Simulation summary

r²SCAN+rVV10 predicts that cubic TiIr3 (100) on cubic TiC (100) has an interface separation energy of 4.24 J m-2, a minimum distance across the interface d_min of 2.02 Å and a contact potential V_c of 0.442 eV. r²SCAN+rVV10 predicts that Pd(111) on W-ended WC(0001) (tungsten carbide structure) has a work of interfacial separation per unit area of 5.12 J m-2, a W_adh (upper limit 2 × metal surface energy) of 3.78 J m-2, a θ_c of 0 ° and an interfacial distance of 2.22 Å. r²SCAN+rVV10 gives tetragonal Sn (110) on cubic ZrO2 (111) (remark: this method failed a lab check: work of separation) an interface separation energy of 0.423 J m-2. r²SCAN+rVV10 gives I4/mmm In(001) on Fm-3m HgPo(100) an interface separation energy of 0.889 J m-2, a minimum distance across the interface d_min of 3.05 Å and a contact potential V_c of -0.785 eV. r²SCAN+rVV10 gives Fm-3m BaS(100) on Fm-3m BaO(100) an interface separation energy of 0.393 J m-2, a minimum distance across the interface d_min of 2.63 Å and an interface dipole of 0.630 eV. r²SCAN+rVV10 predicts that AlB2-type YSi2 (10-10) on cubic GaP (110) (remark: this method failed a lab check: work of separation) has an interface separation energy of 0.832 J m-2. r²SCAN+rVV10 gives cubic MgRh2O4 (100) on cubic ZnGa2O4 (100) an interface separation energy of 5.24 J m-2, a minimum distance across the interface d_min of 1.97 Å and an interface dipole of -0.576 eV. r²SCAN+rVV10 gives hexagonal LaZn5 (11-21) on cubic TaN (100) an interface separation energy of 1.95 J m-2, a minimum distance across the interface d_min of 2.13 Å and a contact potential V_c of 0.802 eV. r²SCAN+rVV10 gives hcp Tl (10-10) on hexagonal WSe2 (0001) (remark: this method failed a lab check: work of separation) an interface separation energy of 0.401 J m-2. r²SCAN+rVV10 gives 1T'-MoTe2 (001) on rhombohedral CaGa2As2 (11-20) (remark: this method failed a lab check: work of separation) an interface separation energy of 0.448 J m-2. r²SCAN+rVV10 predicts that P63/mmc NiAs(10-10) on Fd-3m ZnAl2S4(110) (remark: this method failed a lab check: work of separation) has an interface separation energy of 0.484 J m-2. r²SCAN+rVV10 gives R-3m NiCl2(0001) on R-3m TlSbTe2(0001) an interface separation energy of 0.185 J m-2, a minimum distance across the interface d_min of 3.54 Å and an interface dipole of 0.936 eV. r²SCAN+rVV10 gives I4/mcm Zr2Ni(110) on P-3m1 ZrSe2(0001) (remark: this method failed a lab check: work of separation) an interface separation energy of 2.06 J m-2. r²SCAN+rVV10 gives trigonal ZrSe2 (0001) on monoclinic AlGa3N4 (010) [wurtzite (11-20)] an interface separation energy of 0.343 J m-2, a minimum distance across the interface d_min of 2.99 Å and an interface dipole of -0.0567 eV. r²SCAN+rVV10 gives F-43m BAs(110) on R-3m CuAlO2(01-12) an interface separation energy of 0.486 J m-2, a minimum distance across the interface d_min of 1.47 Å and an interface dipole of 0.731 eV. r²SCAN+rVV10 predicts that a TiN (001)/baddeleyite-type ZrO2 (111) stack (remark: this method failed a lab check: a work of adhesion's change between two substrates) has a work of interfacial separation per unit area of 0.850 J m-2, a W_adh (upper limit 2 × metal surface energy) of 0.852 J m-2 and a θ_c of 121 °. r²SCAN+rVV10 predicts that zircon-type TaBO4 (100) on cubic ScF3 (110) has an interface separation energy of 2.05 J m-2, a minimum distance across the interface d_min of 1.96 Å and an interface dipole of -1.21 eV. r²SCAN+rVV10 predicts that P-3m1 Ge2As2Te5(0001) on P4/nmm LaOCl(001) has an interface separation energy of 0.218 J m-2, a minimum distance across the interface d_min of 3.55 Å and an interface dipole of 0.0166 eV. r²SCAN+rVV10 predicts that cubic GeTe (110) on cubic InP (110) has an interface separation energy of 0.828 J m-2, a minimum distance across the interface d_min of 2.58 Å and an interface dipole of 0.156 eV. r²SCAN+rVV10 gives hexagonal TaB2 (10-11) on cubic Bi4Si3O12 (110) (remark: this method failed a lab check: work of separation) an interface separation energy of 1.03 J m-2. r²SCAN+rVV10 gives trigonal CaCd2Sb2 (0001) on cubic GaAs (111)B an interface separation energy of 1.11 J m-2, a minimum distance across the interface d_min of 2.63 Å and an interface dipole of -0.808 eV. r²SCAN+rVV10 gives P4/mmm TiAl(101) on P63/mmc BN(0001) (remark: this method failed a lab check: work of separation) an interface separation energy of 0.329 J m-2. r²SCAN+rVV10 gives cubic KMgF3 (100) on rock-salt LiF (100) an interface separation energy of 1.14 J m-2, a minimum distance across the interface d_min of 2.01 Å and an interface dipole of 0.0217 eV. r²SCAN+rVV10 predicts that bcc Na (110) on tetragonal WSi2 (001) has an interface separation energy of 1.55 J m-2, a minimum distance across the interface d_min of 2.91 Å and a contact potential V_c of -1.69 eV. r²SCAN+rVV10 predicts that monoclinic CuAl (10-1) on rhombohedral RbLuS2 (10-11) (remark: this method failed a lab check: work of separation) has an interface separation energy of 0.639 J m-2. r²SCAN+rVV10 predicts that zircon-type CaCrO4 (100) on monoclinic HgCdO2 (100) has an interface separation energy of 0.885 J m-2, a minimum distance across the interface d_min of 2.41 Å and an interface dipole of 0.530 eV. r²SCAN+rVV10 gives Pnma IrSi(011) on Fm-3m Cu(100), fit 2 an interface separation energy of 3.06 J m-2, a minimum distance across the interface d_min of 2.21 Å and a contact potential V_c of 0.197 eV. r²SCAN+rVV10 gives cubic CdTe (110) on pyrochlore La2Zr2O7 (110) an interface separation energy of 0.384 J m-2, a minimum distance across the interface d_min of 2.21 Å and an interface dipole of 1.14 eV. r²SCAN+rVV10 predicts that trigonal PtS2 (0001) on δ-ZnCl2 (010) has an interface separation energy of 0.216 J m-2, a minimum distance across the interface d_min of 2.53 Å and an interface dipole of -0.771 eV. r²SCAN+rVV10 gives Pnma SrSnO3(001) on P21/c Pb2O3(100) an interface separation energy of 0.898 J m-2, a minimum distance across the interface d_min of 2.48 Å and an interface dipole of -0.162 eV. r²SCAN+rVV10 predicts that hexagonal NbN (10-10) on cubic Cs2PtCl6 (100) (remark: this method failed a lab check: work of separation) has an interface separation energy of 0.194 J m-2. r²SCAN+rVV10 predicts that D03 LaMg3 (111) on hexagonal Ru (10-11), fit 4 has an interface separation energy of 3.41 J m-2, a minimum distance across the interface d_min of 2.50 Å and a contact potential V_c of -1.66 eV.